Calculations on a C atom (in C5H7O2; bonded to O and 2 C; one of 2 alike) of reacted acetylacetone (enol) (split into C5H7O2 (on Y) and H (on O)) on fluorinated bixbyite Y2O3(111), with 3.1 bridging F per nm² (coverage 0.52 per nm²) with PBEsol ΔSCF on r2SCAN+rVV10 geometries (remark: not checked against measurements; other products may be lower; less sure, as electrons probably drifted into a level that the hole pulls down) yield a core-electron binding-energy shift of C 1s relative to C bonded to O and 2 C in Hacac vapour, C–O 1.25 Å, C–C 1.43 to 1.50 Å of -1.08 eV.